Simulation summary

CCHCHCHCHC adsorbed on Ir(111) precovered with 3.9 N per nm² (1.03 nm² cell) was studied in rev-vdW-DF2 (remark: the layer rearranges into a higher form than its reference, and a lower one may exist), where its Bader charge on the adsorbate (net) equals -0.60 e, its change in surface work function after adsorption equals -0.95 eV and its highest-frequency harmonic mode of the adsorbate equals 3048 cm⁻¹.
a •N≡Ga3 center near the SiO$_{2}$ interface with polar GaN surfaces (0.8 Å into the GaN from interface 2, the N face, (000-1), of GaN against SiO2, total charge 0, reaction: N-H + H′2 → N-H′ + HH′) was studied in r2SCAN + transition-state theory with a kT/h prefactor (remark: one path at one site in one model; not checked against measurements), where its common logarithm of the forward rate coefficient in s⁻¹, with zero-point correction, at 125 °C equals -13.7, its common logarithm of the forward rate coefficient in s⁻¹, with zero-point correction, at 400 °C equals -2.6, its log10 of the ZPE-corrected reverse rate constant in s⁻¹ at 125 °C equals -13.6 and its log10 of the ZPE-corrected reverse rate constant in s⁻¹ at 400 °C equals -2.6.